HSE predicts that a substitutional Ge atom next to a substitutional N atom in diamond cubic silicon (space group No. 227) (net spin 1 μB at charge 0 and 0 μB at charge -1) (remark: from an extrapolated curve; such barriers missed their lab check, and real ones can be far lower) has a classical barrier for hole capture at charge state -1 (configuration-coordinate diagram) of 0.25 eV.
DD-r2SCAN gives the O interstitial in wurtzite aluminum nitride (space group No. 186) (net spin 1 μB at charge -1 and 0 μB at charge -2, in a metastable form at charge -1) (remark: one charge is never the lowest (negative U); such barriers missed their lab check, and real ones can be far lower) an electron capture barrier E_b (classical, CCD, initial charge state q = -1) of 0.50 eV and an E_b (Marcus), electron capture, q = -1 of 0.99 eV.
r²SCAN gives the W interstitial in baddeleyite-type hafnia (net spin 1 μB at charge -3 and 0 μB at charge -4) (remark: one charge is never the lowest (negative U); one charge would lose its carrier to a band; the carrier changes its orbital on the way; such barriers missed their lab check, and real ones can be far lower) an electron capture barrier E_b (classical, CCD, initial charge state q = -3) of 0.31 eV and an E_b (Marcus), electron capture, q = -3 of 0.25 eV.
r²SCAN predicts that a vanadium dopant on a Ga site in beta-gallium(III) oxide (on the Ga site with 6 O neighbours at a mean 2.00 Å, net spin 1 μB at charge +1 and 2 μB at charge 0) (remark: from an extrapolated curve; such barriers missed their lab check, and real ones can be far lower) has an electron capture barrier E_b (classical, CCD, initial charge state q = +1) of 0.02 eV.
HSE gives a Mg dopant on a Si site next to Si on the C site in 4H-silicon carbide (on the quasi-cubic site of C and the quasi-cubic site of Si, net spin 0 μB at charge 0 and 1 μB at charge -1) (remark: such barriers missed their lab check, and real ones can be far lower) an electron capture barrier E_b (classical, CCD, initial charge state q = 0) of 1.10 eV, an E_b (Marcus), electron capture, q = 0 of 1.19 eV, a classical barrier for hole capture at charge state -1 (configuration-coordinate diagram) of 1.36 eV and a Marcus-theory energy barrier to hole capture, initial charge -1 of 0.86 eV.
HISS predicts that F on N's site next to Sc on Ga's site in wurtzite GaN (space group P63mc) (net spin 1 μB at charge +1 and 0 μB at charge 0) (remark: one charge is never the lowest (negative U); it has rearranged away from the named sites; such barriers missed their lab check, and real ones can be far lower) has an electron capture barrier E_b (classical, CCD, initial charge state q = +1) of 0.00 eV, an E_b (Marcus), electron capture, q = +1 of 0.00 eV, a classical barrier for hole capture at charge state 0 (configuration-coordinate diagram) of 0.83 eV and a Marcus-theory energy barrier to hole capture, initial charge 0 of 0.75 eV.
DD-r2SCAN gives Au on Zr's site in monoclinic ZrO2 (space group P21/c) (net spin 1 μB at charge -2 and 0 μB at charge -3, in a metastable form at charge -3) (remark: the host also self-traps holes; from an extrapolated curve; such barriers missed their lab check, and real ones can be far lower) a classical barrier for hole capture at charge state -3 (configuration-coordinate diagram) of 1.86 eV.
DD-r2SCAN gives a Zn dopant on an In site next to an In vacancy in bixbyite indium(III) oxide (on the In site with 6 O neighbours at a mean 2.18 Å and the In site with 6 O neighbours at a mean 2.19 Å, net spin 3 μB at charge +1 and 2 μB at charge 0) (remark: the same atoms are lower as another defect; the spin is unsure; the carrier changes its orbital on the way; from an extrapolated curve; such barriers missed their lab check, and real ones can be far lower) an electron capture barrier E_b (classical, CCD, initial charge state q = +1) of 0.22 eV.
r²SCAN gives a Ge dopant on a La site in A-lanthana (net spin 0 μB at charge +1 and 1 μB at charge 0) (remark: one charge is never the lowest (negative U); from an extrapolated curve; such barriers missed their lab check, and real ones can be far lower) an electron capture barrier E_b (classical, CCD, initial charge state q = +1) of 0.04 eV and an E_b (Marcus), electron capture, q = +1 of 0.05 eV.
HSE gives Ga on As's site next to interstitial H in zinc-blende GaAs (space group F-43m) (net spin 0 μB at charge +1 and 1 μB at charge 0) (remark: the spin is unsure; from an extrapolated curve; such barriers missed their lab check, and real ones can be far lower) an electron capture barrier E_b (classical, CCD, initial charge state q = +1) of 0.17 eV.
r²SCAN predicts that La on Al's site next to a vacancy of O in alpha-Al2O3 (space group R-3c) (net spin 1 μB at charge +3 and 0 μB at charge +2) (remark: one charge would lose its carrier to a band; such barriers missed their lab check, and real ones can be far lower) has a classical barrier for hole capture at charge state +2 (configuration-coordinate diagram) of 0.51 eV.
HISS predicts that a Co dopant on a Ti site in rutile titanium dioxide (net spin 2 μB at charge +1 and 1 μB at charge 0) (remark: one charge is never the lowest (negative U); the same atoms are lower as another defect; a lower electronic state was found; a real capture probably passes through an excited state; depends on the cell's size; from an extrapolated curve; such barriers missed their lab check, and real ones can be far lower) has an electron capture barrier E_b (classical, CCD, initial charge state q = +1) of 0.66 eV and an E_b (Marcus), electron capture, q = +1 of 0.21 eV.